Calculations on a surface Ru atom (bonded to H, 6 Al and 4 Ru, and to C of the adsorbate; 0.1 Å above the adsorbate-free surface's top heavy atom; one of 2 alike) beside intact adsorbed (2,4-dimethylpentadienyl)(ethylcyclopentadienyl)ruthenium on bare RuAl (110) substrate (surface coverage 1.00 nm⁻²) with r2SCAN+rVV10 (remark: partly dissociated, with a bond stretched by over 18%) yield a Ru–H bond length of 1.83 angstrom, a min. Ru-Al bond distance of 2.53 angstrom, a distance from Ru to its farthest bonded Al neighbor of 2.67 angstrom, a min. Ru-Ru bond distance of 2.89 angstrom, a length of the longest ruthenium–ruthenium bond of 3.10 angstrom and a r(Ru_surf–C_ads) of 2.39 angstrom.

Calculations on a surface Ru atom (bonded to H and 9 Ru; level with the adsorbate-free surface's top heavy atom; one of 6 alike) beside the adsorbed product of the step H2 → H* + H* (H2 dissociates at a bond to H) on bare Ru(0001) (coverage 0.99 per nm²) with r2SCAN+rVV10 (remark: the product may have lower forms) yield a Ru–H bond length of 1.89 angstrom, a min. Ru-Ru bond distance of 2.59 angstrom and a length of the longest ruthenium–ruthenium bond of 2.73 angstrom.